## clean GaAs(001)-c(4×4)β, strained by +3.0% in its plane, neutral C atom on As's site, cell cross-section 1.35 nm² parallel to the surface
r2SCAN+rVV10 results
remark: this method missed its lab check; may include the trapping of the dopant's carrier
segregation energy from the eighth atomic layer to the top atomic layer (negative if favourable): -0.01 eV
segregation energy from the eighth atomic layer to the second atomic layer (a fourfold site next to two anions) (negative if favourable): -0.22 eV
segregation energy from the eighth atomic layer to the second atomic layer (a threefold site next to one anion) (negative if favourable): -0.14 eV
segregation energy from the eighth atomic layer to the fourth atomic layer (negative if favourable): -0.50 eV
segregation energy from the eighth atomic layer to the sixth atomic layer (negative if favourable): 0.00 eV